Computed values

crystal; symmetry; case; functional; result
lead scandium tantalum oxide Pb2ScTaO6; P4/mmm, no. 123; same cell size and shape as Ba2ScTaO6; DFT (LDA); "lowest Γ-point phonon frequency excluding acoustic modes (imaginary reported as negative) -150.6 cm-1; mean clamped-ion dielectric constant 7.129"
Ba3P; P63/mcm; -; DFT-PBEsol; lowest Γ-point phonon frequency excluding acoustic modes (imaginary reported as negative) 41.89 cm-1